Calculated properties

Crystal & Symmetry & System & Functional & Result \\
\hline
TlLa5SeS3 & Cm, monoclinic & - & SOGGA & calculated E_gap 0.00 eV \\
orthorhombic copper germanium selenide & Imm2, orthorhombic & (010) slab, 17.5 Å thick film & r2SCAN+D3(BJ) & work function φ 4.81 eV \\